Computed values

YPdSb (space group P4/nmm) was studied in r2SCAN, where its net magnetic moment μ equals 0.00 μ_B/atom. Within r2SCAN, the (112) surface of Ni5Si (space group P4/mmm) is found to have a γ_surf of 2.20 J/m^2. Within r2SCAN, a (10-10)-oriented surface of trigonal thallium pyrovanadate (Tl4V2O7) (space group No. 164) is found to have a γ_surf of 0.28 J/m^2. trigonal CaAlGe2 (space group No. 164) was studied in r2SCAN, where its shear modulus G equals 41 GPa and its E equals 100 GPa.